Calculated properties

[rev-vdW-DF2] rhombohedral platinum palladium telluride (Pt3PdTe8) in R-3m: average DOS within approximately ±0.4 eV of the Fermi level = 0.410 states/eV per atom
[GGA-PBEsol] FeS2I in C2/m: average DOS within approximately ±0.4 eV of the Fermi level = 0.839 states/eV per atom, maximum site-projected spin moment = 0.405 μB
[r²SCAN] tetragonal Ta8Ni3Pt intermetallic in I4122: average DOS within approximately ±0.4 eV of the Fermi level = 0.795 states/eV per atom, configurational energy (P422 ordering taken as zero) = 2.447 meV atom⁻¹
[rVV10] triclinic C12H16Cl2AuN4O8 in P-1: average DOS within approximately ±0.4 eV of the Fermi level = 0.066 states/eV per atom, Hill-averaged shear modulus G_H = 5.73 GPa, Hill-averaged Young's modulus = 15.58 GPa, polycrystalline Poisson's ratio ν (Hill average) = 0.358
[LAK] C14 TaCo2 in P63/mmc, +3.6% biaxial strain in the (10-10) plane: average DOS within approximately ±0.4 eV of the Fermi level = 1.308 states/eV per atom
[HSE06] MoWN2 in P-6m2, at 20 GPa: average DOS within approximately ±0.4 eV of the Fermi level = 0.403 states/eV per atom
[rev-vdW-DF2] trigonal SSe2TeVW in P3m1, at the lattice parameters of WMoSSe2Te: average DOS within approximately ±0.4 eV of the Fermi level = 0.391 states/eV per atom, spin polarization near the Fermi level = -18.42 %, maximum site-projected spin moment = 0.861 μB
[GGA-PBEsol] tetragonal ClFeLaNb2O7 in P4/mmm: average DOS within approximately ±0.4 eV of the Fermi level = 0.242 states/eV per atom, spin polarization near the Fermi level = -80.77 %, maximum site-projected spin moment = 3.603 μB
[SCAN+rVV10] Cu2CdSiSe4 in Ama2, on the lattice of Cu2CdSiS4: average DOS within approximately ±0.4 eV of the Fermi level = 0.201 states/eV per atom
[r²SCAN] cubic gold lead arsenide (AuPbAs) in P213: average DOS within approximately ±0.4 eV of the Fermi level = 0.441 states/eV per atom, Hill-averaged shear modulus G_H = 15.90 GPa, Hill-averaged Young's modulus = 44.45 GPa, elastic stiffness coefficient c11 = 109.4 GPa, elastic stiffness coefficient c12 = 54.21 GPa, elastic stiffness coefficient c44 = 10.80 GPa
[r²SCAN+rVV10] orthorhombic Al6Co2PtRh2Ru in Pmm2: average DOS within approximately ±0.4 eV of the Fermi level = 0.323 states/eV per atom
[HSE06] monoclinic Ge4MoTi2V4W in Cm, at the lattice parameters of Ti2V4MoWSi4: average DOS within approximately ±0.4 eV of the Fermi level = 0.450 states/eV per atom
[r²SCAN] Ta4Co3Ir3Al6 in C2: average DOS within approximately ±0.4 eV of the Fermi level = 0.561 states/eV per atom, spin polarization near the Fermi level = -12.51 %, maximum site-projected spin moment = 1.684 μB, total energy with respect to the Fmm2 configuration with 75% unlike-atom pairs = -7.221 meV atom⁻¹
[r²SCAN] triclinic La2Y3PdPt intermetallic in P-1: average DOS within approximately ±0.4 eV of the Fermi level = 1.122 states/eV per atom
[GGA-PBEsol] orthorhombic Ru2In3Pb intermetallic in Pmmm: average DOS within approximately ±0.4 eV of the Fermi level = 0.592 states/eV per atom, configurational energy (Fmmm ordering taken as zero) = 0.441 meV atom⁻¹
[r²SCAN] cubic Ti2Ir intermetallic in Fd-3m: average DOS within approximately ±0.4 eV of the Fermi level = 1.113 states/eV per atom